[DFT (PBE)] Pt₆Li₃Cs in P-31m, No. 162: magnetic moment per atom = 0.0 μB/atom